[DFT (r2SCAN)] Si on Ga's site with added H near the interface of Al2O3 on GaN(0001), distance from interface 1 0.9 Å, within GaN, (0001) Ga-face in contact with Al₂O₃ (remark: one site in one model; the passivant doesn't stay bonded at the defect; this method missed its lab check): equilibrium O-H bond length, charge state +2 = 0.979 Å, harmonic wavenumber of the O-H stretching vibration for charge state +2 = 3531 cm-1, anharmonic ν̃(O–H) stretch, charge state +2 = 3325 cm-1, harmonic vibrational frequency of the O-D stretch, charge +2 = 2571 cm-1, anharmonically corrected O-D stretch wavenumber for charge state +2 = 2462 cm-1